Calculated properties

According to r2SCAN, NbN in Fm-3m (in shear on (001) along [110], other stresses relaxed) (remark: in r2SCAN the structure is unstable, or nearly so, even before it's strained) has an elastic strain energy per atom at a shear strain of 17.5% of 73.0 meV/atom, an elastic strain energy per atom at a shear strain of 21% of 99.0 meV/atom, an elastic strain energy per atom at a shear strain of 24.5% of 130.2 meV/atom, an elastic strain energy per atom at a shear strain of 28% of 167.9 meV/atom, an elastic strain energy per atom at a shear strain of 31.5% of 214.0 meV/atom and an elastic strain energy per atom at a shear strain of 35% of 269.6 meV/atom.
At the HSE06 + transition-state theory with a kT/h prefactor level, vacant O site near the boundary between non-crystalline Al2O3 and non-crystalline InGaZn4O7 (6.4 Å into the amorphous InGaZn4O7 from interface 1, total charge 0, reaction: the O vacancy + H2 → 2 H on its cations) (remark: one path at one site in one model; not checked against measurements) shows a common logarithm of the forward rate coefficient in s⁻¹, with zero-point correction, at 125 °C of 1.1, a common logarithm of the forward rate coefficient in s⁻¹, with zero-point correction, at 400 °C of 6.2, a log10 kr (s⁻¹, ZPE-corrected, T = 125 °C) of -1.9 and a log10 kr (s⁻¹, ZPE-corrected, T = 400 °C) of 4.4.
At the r2SCAN+rVV10 on rescaled PBEsol geometries level, the (7 7 -2) surface of Ta in Im-3m (unreconstructed, vicinal to (110)) (remark: not checked against measurements) shows a WF of 4.48 eV.
At the transition-state theory on rev-vdW-DF2//r2SCAN+rVV10 level, the reaction [C4H7O]* + Mo(CO)6 → [C4H7O]Mo(CO)5* + CO at a full inhibitor layer of butanal (bound by butanal → C4H7O* + ½ H2; 5.9 per nm²) on bare Mo(110) (1.54 nm² cell, gas at 10 Pa) (remark: not checked against measurements; from a constrained structure, not a true saddle; with estimated vibrations) shows an Arrhenius activation energy for reaction from the adsorbed state (250 °C) of 4.00 eV, a log10 of the first-order rate constant for reaction of the adsorbed species, in s⁻¹, at 250 °C of -29.5 and a log10 γ (γ = reaction probability per collision) at 250 °C of -43.3.
According to r2SCAN ΔSCF on r2SCAN+rVV10 geometries, a surface Ir atom (bonded to 9 Ir, and to C and Al of the adsorbate; 0.2 Å above the adsorbate-free surface's top heavy atom) beside intact adsorbed AlMeCl2 on clean Ir(111) (coverage 0.98 per nm²) (remark: its lab check passed, but had no case like this) has a BE(Ir 4f7/2) relative to the Fermi edge with single-line experimental calibration of 60.56 eV, a binding energy offset of the iridium 4f7/2 photoemission peak from the substrate's own peak of -0.25 eV, an initial-state contribution to the Ir 4f7/2 core-level shift relative to the substrate peak of -0.44 eV and a final-state contribution to the Ir 4f7/2 core-level shift relative to the substrate peak of 0.19 eV.
At the PBEsol level, hexagonal GaN (layered, basal planes fixed flat) with site occupancies of 4.17% Zn (cation) and 4.17% O (anion) (stress-free, one quasi-random Ga46Zn2N46O2 cell) (remark: not checked against measurements) shows an energy relative to the wurtzite phase of 442.3 meV per formula unit.
At the LDA level, a bilayer of α-In2Se3 (fourfold side down) on α-In2Se3 (fourfold side up) midway between AcBbA BcCaB and AcBbA CaAbC stacking (under a vertical pressure of 1 GPa, sites lettered from the bottom, anions in capitals) (remark: not checked against measurements; a layer's own planes slip at some shifts, so it may keep its form only by symmetry) shows an energy (enthalpy) relative to AcBbA BcCaB stacking of 34.18 meV per unit cell and an interlayer spacing d (between the facing atomic planes) of 2.877 Å.
According to B2GP-PLYP-D3(BJ)//ωB97X-D3(BJ), gaseous AlMe3(PMe3) (name: trimethyl(trimethylphosphine)aluminium) (remark: not checked against measurements) has an ionisation energy (vertical) of 8.74 eV and an adiabatic ionization potential of 7.64 eV.
At the B2GP-PLYP-D3(BJ)//ωB97X-D3(BJ) level, the gas-phase dissociative electron attachment e⁻ + Mg(tBu)Cl → Mg(tBu)⁻ + Cl (remark: not checked against measurements) shows an Eth (thermochemical, 0 K) of 3.82 eV.
At the HSE06 + one-dimensional multiphonon theory level, F replacing O (F_O) in alpha-quartz SiO2 (net spin 0 μB at charge +1 and 1 μB at charge 0) (remark: one charge is never the lowest (negative U); one vibration describes it poorly; such values missed their lab check badly, and real capture can be far faster) shows a hole capture cross section by direct multiphonon emission at room temperature for the defect in charge state 0 of 1.7e-24 cm², a hole capture cross section by direct multiphonon emission at 450 K for the defect in charge state 0 of 7.9e-24 cm², a Cp (300 K, direct multiphonon capture, defect charge q = 0 before capture) of 9.7e-18 cm³/s and an Ea of the hole-capture cross-section σp(T) around 300 K (initial charge state q = 0) of 0.07 eV.
According to RPBE, H-segregated Ru(0001)/wz-AlN(000-1) coincidence interface, N-terminated (one solute atom per 0.76 nm², matched at 4:3 surface cells, rotated by 30°, AlN strained by 0.5% and 0.5%) (remark: the same calculation in r2SCAN missed its lab check; an idealized interface, with no sites tried inside the AlN; includes a transfer of charge that parted faces wouldn't have) has a solute-induced change in the work of separation per solute atom in the Rice-Wang model, solute on the AlN side after fracture (negative = embrittling) of -2.72 eV.
At the r2SCAN with half a core hole level, an O atom (neighbours In at 2.06 Å (which has 6 O), In at 2.07 Å (5 O), In at 2.18 Å (6 O)) in In-Ga-Zn oxide (amorphous, 4:1:1 metal atomic ratio) (defect-free, quenched sample 1, 1 eV broadening, energy scale calibrated to ZnO's measured peak) (remark: not checked against measurements; a learned potential made the glass) shows a σ_peak (O K-edge absorption, 1st of 3 peaks) of 1.16 Mb, a σ_peak (O K-edge, 2nd of 3 peaks) of 0.86 Mb and an O K-edge absorption cross section at the 3rd of 3 peaks of 0.65 Mb.
At the r2SCAN+rVV10 level, the reaction MoO2Br2 → MoO2Br* + Br* on amorphous WO3 with 4.1 OH per nm² (a model of tungsten's native oxide) (1.46 nm² cell) (remark: a structure isn't fully relaxed; one patch of a glass that a learned potential made; the saddle may be that of another motion) shows a Mo–O separation at the saddle point for the bond that forms of 1.87 Å, a Br–W separation at the saddle point for the bond that forms of 2.53 Å, a dTS(Mo–Br) of the bond cleaved in the reaction of 3.50 Å and a lower bound on the saddle-point imaginary frequency of 21 cm-1.
At the r2SCAN+rVV10 on rescaled rev-vdW-DF2 geometries level, Ge in place of one Ti atom 1.3 Å below the Al-terminated Al3Ti(110) surface (Ge relaxes off the site) (remark: the same calculation in rev-vdW-DF2 missed its lab check on pure metals) shows a formation energy of substitutional Ge on the Ti site (referenced to the elemental solids) of 2.32 eV and a segregation energy ΔE_seg referenced to a like site 4.0 Å beneath the surface (negative values favour this site) of 0.00 eV.
According to transition-state theory on optB88-vdW//r2SCAN+rVV10, HfCl4 adsorbed on a full inhibitor layer of butylphosphonic acid (bound by BuPO3H2 + H* → PC4H10O3* + H2; 5.1 per nm²), less one molecule per cell, on 2×1-reconstructed Si(100) with both atoms of each dimer terminated by one H apiece (1.18 nm² cell) (remark: not checked against measurements; with estimated vibrations) has an Arrhenius E_des for intact molecular desorption at 250 °C of 1.06 eV, a log10 k_des (k_des in s⁻¹) for desorption of the intact molecule at 150 °C of 4.7, a log10 k_des (k_des in s⁻¹) for desorption of the intact molecule at 250 °C of 7.1 and a log10 k_des (k_des in s⁻¹) for desorption of the intact molecule at 350 °C of 8.7.
At the HSE06 on r2SCAN geometries level, a Ga atom (bonded to 4 O; 3.07 Å from the defect) at an O vacancy holding one H (charge -1; as H on metal; the missing O was bonded to 1 In and 2 Ga; nearest metals Ga at 1.6 Å, Ga at 2.2 Å, In at 2.5 Å, Ga at 2.7 Å and Ga at 3.5 Å) in In-Ga-Zn oxide (amorphous, 2:3:1 metal atomic ratio) (remark: such values missed their lab check; a learned potential made the glass; it may ionize in a larger cell; metals trap two of the electrons, and in HSE06 such forms are almost never as stable as charge +1) shows a ⁷¹Ga quadrupolar coupling constant C_Q of -26.8 MHz.
At the ωB97M-V//ωB97X-D3(BJ) level, gaseous Al(CF3)Cl2 (name: dichloro(trifluoromethyl)aluminium) shows a weight of Cl-centered 3p orbitals in the vertical-ionization hole orbital of 33 %, a weight of F-centered 2p orbitals in the vertical-ionization hole orbital of 32 %, a weight of C-centered 2p orbitals in the vertical-ionization hole orbital of 17 %, a weight of C-centered 2s orbitals in the vertical-ionization hole orbital of 8 %, a weight of the vertical-ionisation hole orbital outside the span of the occupied free-atom shells of 4 % and an RMS radius of the orbital vacated by vertical ionization of 2.1 Å.
At the HISS level, an O dangling bond (backed by one Si) near the interface of SiO2 on Si(110) (5.8 Å into the amorphous SiO2 from interface 1) (remark: one site in one model; shallow levels aren't counted) shows a stable charge state throughout the Si band gap of -1 e.
According to HSE06 on r2SCAN geometries, a Zn atom (bonded to 4 O; to 5 O without the defect; 3.98 Å from the defect) at an O vacancy (charge +2; the missing O was bonded to 1 In, 1 Ga and 1 Zn; nearest metals Zn at 2.0 Å, Ga at 2.5 Å, In at 2.5 Å, Zn at 3.2 Å and Ga at 3.6 Å) in In-Ga-Zn oxide (amorphous, 4:2:3 metal atomic ratio) (remark: such values missed their lab check; a learned potential made the glass) has a ⁶⁷Zn quadrupolar coupling constant C_Q of 31.2 MHz.
At the r2SCAN+rVV10 level, the reaction BuSH → C4H9S* + H* (by C-H scission; BuSH = butanethiol) on bare C54-TiSi2(001) slab (1.57 nm² cell) (remark: not checked against measurements; other bonds change too; the slab has a lower form) shows a reaction energy to the adsorbed products, relative to the separated reactants of -0.66 eV.
According to r2SCAN+rVV10, a single Mo adatom on Co(0001) with Ir in a quarter of its top layer (remark: not checked against measurements; functionals disagree on its spin; the added element's arrangement is assumed) has a hopping barrier along the easiest diffusion direction of 0.247 eV.
According to TASK, vacant O site near the boundary between non-crystalline Al2O3 and non-crystalline InGa3Zn2O8 (4.0 Å into the amorphous Al2O3 from interface 2, at a site bonded to 3 Al) (remark: one site in one model; shallow levels aren't counted; the defect moves or rebonds away from this site; a lower structure may be missing) has a q for E_VBM ≤ EF ≤ E_CBM in a-InGa3Zn2O8 of 2 e.
According to PBEsol + defect scattering theory, the Re self-interstitial (Re_i) in ReAl6 in Cmcm (remark: not checked against measurements; only the initial slope, as a whole at.% may add far less; a host atom left its site as it relaxed; may depend on the cell's size; another form has nearly the same energy) has a direction-averaged residual resistivity per atomic percent in the dilute limit of 123 μΩ cm per at.%.
At the PBEsol ΔSCF on r2SCAN+rVV10 geometries level, a surface Si atom (bonded to 3 N, and to Cl of the adsorbate; 0.2 Å below the adsorbate-free surface's top heavy atom) beside reacted HCl (split into Cl (on Si) and H (on N)) on adsorbate-free β-Si3N4(0001) (coverage 0.67 per nm²) (remark: its lab check passed, but had no case like this; the surface is metastable, as it has a lower form; other products may be lower) shows a BE(Si 2p3/2) relative to E_vac of the surface prior to adsorption (single-line experimental calibration) of 107.56 eV and a binding energy offset of the silicon 2p3/2 photoemission peak from the substrate's own peak of 0.83 eV.
According to LAK on r2SCAN geometries, a Zn atom (bonded to 5 O; 3.95 Å from the defect) at an O vacancy (charge 0; the missing O was bonded to 1 Ga and 3 Zn; nearest metals Zn at 1.5 Å, Ga at 1.7 Å, Zn at 1.8 Å, Zn at 2.5 Å and Ga at 3.3 Å) in amorphous ternary oxide containing gallium and zinc in a mole ratio of 1 to 1 (remark: such values missed their lab check; a learned potential made the glass) has a ⁶⁷Zn quadrupolar coupling constant C_Q of -10.2 MHz.
According to PBEsol, Sb replacing Si (Sb_Si) in MnP-type NiSi in Pnma (remark: not checked against measurements) has a change in defect formation energy at -1.5% volumetric strain under hydrostatic deformation of 174 meV, a change in defect formation energy at +1.5% volumetric strain under hydrostatic deformation of -168 meV, a formation energy relative to the unstrained crystal at -2% biaxial strain in the (001) plane of 295 meV, a formation energy relative to the unstrained crystal at +2% biaxial strain in the (001) plane of -269 meV, a formation energy change ΔE_form (uniaxial stress ∥ [100], -1% strain) of 39 meV and a formation energy change ΔE_form (uniaxial stress ∥ [100], +1% strain) of -40 meV.
According to HISS, V_O–N complex near the a-Al2O3/a-In3GaZn2O8 interface (0.4 Å into the amorphous Al2O3 from interface 1) (remark: one site in one model; not checked against measurements) has a dissociation energy for release of a free N atom, defect charge q = +1 in both initial and final states of 4.15 eV and a dissociation energy for release of a free N atom, defect charge q = 0 in both initial and final states of 5.66 eV.
At the CCSD(T)//ωB97X-D3(BJ) level, dissociative electron ionisation of an isolated BiH molecule into Bi⁺, neutral H and 2 outgoing electrons (remark: not checked against measurements; an atom's spin-orbit lowering may be too small) shows an Eth (thermochemical, 0 K) of 9.42 eV.
According to r2SCAN+rVV10, the reaction Ti(NMe2)4 → Ti(NMe2)3* + NMe2* (Ti(NMe2)4 = tetrakis(dimethylamido)titanium) on amorphous HfO2 with 6.7×10¹⁴ OH/cm² (1.19 nm² cell) (remark: this method missed its lab check on barriers; a lower path may exist; one patch of a glass that a learned potential made) has a saddle-point energy relative to the isolated reactants of -0.65 eV.
At the RPBE level, a single lanthanum atom adsorbed on the silicon-terminated (101) face of LaSi2 in the ThSi2 structure (ideal cut) (remark: the same calculation in r2SCAN missed its lab check on pure metals' adatoms; its lowest form is Si vacancy plus Si adatom plus La adatom; a lower path may exist; a lower form of the defect may exist; another, rearranged cut of this plane is lower; this ideal face wouldn't be stable in equilibrium) shows an activation energy for migration along [010] of 1.77 eV, an ETS − E(lowest metastable state) on the migration path along [010] of 1.03 eV, an energy difference ΔE (saddle point minus unreconstructed defect) for the [010] migration path of 0.96 eV, a migration barrier perpendicular to [010] of 2.33 eV, an Em across [010] (from the lowest metastable state on the path) of 1.51 eV and a saddle-point energy Esp for jumps transverse to [010], measured from the unreconstructed defect of 1.53 eV.
According to r2SCAN-D4/SMD//B3LYP-D4, the aqueous cleavage of the Ge-Ge bond of GeH2(GeH3)-GeH3 (a cluster model of germanium) by HF with acetic acid (3 further explicit waters, etchant at 1 mol/L, its parts already together, direct path with no adduct) (remark: this method missed its lab check; ωB97M-V's barriers for Ge and SiGe are far above those from measured etch rates) has a ΔG‡ at 25 °C (maximum rise in G from the reactants or any prior minimum) of 151.9 kJ/mol and a per-bond log10 TST rate (rate in s⁻¹) for 1 M preassociated etchant at T = 25 °C of -13.8.
At the rev-vdW-DF2//r2SCAN+rVV10 level, the reaction Sn (second layer) + Si (top layer) → Sn (top layer) + Si (second layer) (direct exchange between the top two layers; the two bonded atoms swap places directly, with no adatom or vacancy to help) on Cl-passivated Si(001)-(2×1) with −1.5% biaxial in-plane strain (2.29 nm² cell) (remark: not checked against measurements) shows a ΔE_rxn of -0.06 eV.